[HSE06 hybrid DFT] As2 Ga5 N2 P1 in R3m, rhombohedral, (11-20) surface plane, 5.5 Å thick layer (remark: doubtful: the cell's symmetry or starting geometry may have kept it from a lower structure): valence band maximum below the vacuum level = 5.53 eV
[r2SCAN meta-GGA] Ca5AuZn4 in P4/mmm, Sr substituting for Ca (site 2 of 3), 20% Sr: a-axis lattice constant = 3.694 Å, lattice parameter c = 18.38 Å, ⟨dNN⟩ (dopant site, 8-fold coordination) = 3.332 Å, relative change in mean atomic volume = 3.396 %
[rMS-RPBEl] Br4 H4 O3 S1 Zr4 in R3m, rhombohedral (remark: doubtful: it includes the strain energy of another functional's geometry): formation enthalpy = -1.48 eV atom⁻¹
[r2SCAN meta-GGA] Ca2Ir2GaSi in P4mm: C33 = 87.01 GPa, C44 = 40.19 GPa, Poisson's ratio (Voigt–Reuss–Hill average) = 0.221, polycrystalline longitudinal sound velocity = 4.384 km/s, transverse sound velocity vt of the polycrystalline aggregate = 2.623 km/s, θD^el = 316.5 K
[HSE12] Na3GaI4 in I4/mmm: me* = 0.30 m₀
[r2SCAN+SOC] ZrTiN in Pmmn, C substituting for N, 1 in 8: substitution energy = 1.72 eV
[r2SCAN+D3(BJ)] ordered Hf0.75Zr0.25S0.5Se1.5 in Pm, monoclinic, sheet, 2L: cleavage energy Ecl = 0.36 J m-2
[HISS] Mg3 Pd1, (11-20) film, thickness ~12 Å, Au replacing the outermost Mg atoms (remark: doubtful): density of states within about 0.2 eV of the Fermi energy = 0.302 states/eV per atom